Simulation summary

We ran r2SCAN+D4 on silver tricyanomethanide in Ima2 and found that its minimum splitting between the top two valence bands near the VBM is 0.01 eV, its smallest principal effective mass of holes is 1.16 m_0, its largest principal effective mass of holes is 6.61 m_0, its separation ΔE between the top valence band and the next lower band at the hole band edge is 0.35 eV and its average in-plane m_h* is 1.72 m_0.
When ZnAl2GeN4 in Pmn2_1 (element: Ge) is calculated with r2SCAN+rVV10, harmonic, the r2SCAN+vdW rms vibrational amplitude of Ge per Cartesian direction at 298 K is 0.052 Å.
When CaRhAlSi2 in P4/nmm is calculated with r2SCAN, the magnetization M is 0.00 μB per atom.
When scandium oxybromide in Pmmn is calculated with r2SCAN+rVV10 with independent particles and HSE06's gap, at 589 nm, the optical birefringence at λ = 589 nm (provided ħω is below the direct bandgap) is 0.187 and the n at 589 nm (for ħω < direct E_g) is 1.98.
We ran PBEsol, Reuss's bound at 300 K on Tm4IrHg3 in P4/mmm and found that its Reuss-averaged bulk modulus at 300 K (PBEsol) is 84.8 GPa.
We ran HSE06 on KBi(IO3)4 in P2_12_12 and found that its computed E_g is 3.96 eV.
We ran r2SCAN on BaMg2Si2 in I4/mmm and found that its ρ(300 K) for 8 nm × 8 nm wire from r2SCAN is 124.5 micro-ohm cm.
When NaZr2N3 in Immm is calculated with r2SCAN, the ΔH_f is -1.56 eV per atom.
We ran r2SCAN on Sb2O2ICl in P-1 and found that its minimum direct band gap in r2SCAN (starting point of the model) is 2.44 eV.
When spinel Sn3N4 in Fd-3m is calculated with HSE06, the magnetization M is 0.00 μB per atom.
When CsZnInF6 in Imma is calculated with r2SCAN, of the electrons alone, at long wavelengths, the optical refractive index is 1.482 and the birefringence is 0.012.
When AuPbBi in P4/nmm is calculated with phonons alone in r2SCAN, at 300 K, the electron mean free path λ at 300 K (r2SCAN) is 7.0 nm.
We ran HSE06 on Rb3As in P63/mmc and found that its computed smallest direct gap is 0.50 eV.
We ran HSE06+D3 on scandium(III) selenide in C2/m and found that its computed smallest direct gap is 2.06 eV, its density ρ is 4.78 g/cm³ and its energy above the lowest-energy combination of other phases is -105 meV atom⁻¹. Measurements on Sc2Se3 (Fddd) find a band gap of 2.13 eV. Measurements on Sc2Se3 (Sc2S3 type, orthorhombic, Fddd) find a density of 4.55 g/cm³ (298 K).
We ran r2SCAN on Zr4Sb3 in I-43d and found that its magnetization M is 0.00 μB per atom.
We ran PBEsol on Ta2MoBC2 in Cmcm and found that its magnetization M is 0.00 μB per atom.
When SrPtSi3 in I4mm is calculated with r2SCAN, the ΔH_f is -0.69 eV per atom.
We ran r2SCAN on Li2Ce3P2O4 in I4/mmm and found that its density ρ is 5.49 g/cm³, its energy above the lowest-energy combination of other phases is 51 meV atom⁻¹, its atomization energy per atom is 5.59 eV per atom and its electronic density of states at the Fermi level N(E_F) is 0.10 per eV per atom.
When BaNbN2 in P4/nmm is calculated with r2SCAN+rVV10, the ΔH_f is -1.21 eV per atom.
When DySc(BO3)2 in C2 is calculated with HSE06 (remark: 4f levels left out), the computed E_g is 6.58 eV.
We ran r2SCAN on calcium fluoride in Fm-3m and found that its magnetization M is 0.00 μB per atom.
When MgWN2 in P63/mmc (temperature: 300) is calculated with r2SCAN, the lattice thermal conductivity along the most conductive direction at 300 K (BTE, r2SCAN) is 96.84 W/(m K), the isotope-pure κ_ph at T = 300 K, averaged over directions (BTE, r2SCAN) is 89.63 W/(m K), the 4-phonon to total scattering rate ratio for heat-carrying modes (phonon BTE, r2SCAN, 300 K) is 3 % and the mean free path above which phonons carry half of the heat at 300 K (Boltzmann transport, r²SCAN) is 121.8 nm.
We ran r2SCAN on Nb3Au2 in I4/mmm and found that its room-temperature resistivity is 28.7 micro-ohm cm.
We ran LDA on Hf6NiSb2 in P-62m and found that its ΔH_f is -0.55 eV per atom.
We ran r2SCAN+rVV10, from the optical spectrum on Li3MgF2 in R-3m and found that its Drude plasma frequency is 2.81 eV.
When BaRu2P2 in I4/mmm is calculated with PBEsol, the λ_ep⟨(ħω)²⟩ is 149 meV² and the Allen–Dynes logarithmic average frequency is 18.8 meV.
When Sr8Bi4Ta3SbO24 in P-1 is calculated with a calculation of effective masses (r2SCAN on HSE06's structure, without spin-orbit coupling), the average effective mass of holes with the r²SCAN functional is 1.25 m_0, the DOS effective mass of electrons m_de is 0.52 m_0, the effective electron mass m_n* in the direction of lowest mass is 0.41 m_0, the effective electron mass m_n* in the direction of largest mass is 0.65 m_0, the vertical energy gap from the conduction band edge to the next band up is 0.71 eV and the DOS effective mass m_d* for holes is 2.11 m_0.
When BaPtH4 in C2/c is calculated with HSE06, the computed E_g is 3.69 eV.
When CdSn4Te5 in R-3m is calculated with r2SCAN+rVV10, the density ρ is 6.59 g/cm³, the energy above the lowest-energy combination of other phases is 25 meV atom⁻¹, the atomization energy per atom is 3.08 eV per atom and the electronic density of states at the Fermi level N(E_F) is 0.01 per eV per atom.
When Nb3P2Se5 in I4mm is calculated with r2SCAN, the atomic volume is 18.5 Å³/atom.
We ran r2SCAN+rVV10, averaged at 300 K on Zn2GeSiAs4 in C2 and found that its average hole effective mass is 0.32 m_0.
We ran Boltzmann equation in PET-MAD, on a structure that the potential relaxed and DFT didn't on Hg2CdTe2Br2 in I212121 (temperature: 300) and found that its Tr(κ_L)/3 at 300 K (BTE, ML interatomic potential) is 0.27 W/(m K), its largest principal value of the lattice thermal conductivity tensor at 300 K (machine learning interatomic potential, phonon BTE) is 0.28 W/(m K), its smallest eigenvalue of κ_lat (ML potential, phonon BTE, T = 300 K) is 0.25 W/(m K), its max-to-min anisotropy ratio of the phonon thermal conductivity at 300 K from BTE calculations with a machine-learned force field is 1.16, its Tr(κ_L)/3 of the isotope-pure crystal at 300 K from the phonon Boltzmann equation with an ML interatomic potential is 0.27 W/(m K) and its mode-averaged relative phonon linewidth ⟨Γ/ω⟩ (MLFF + BTE, 300 K) is 6.5 %.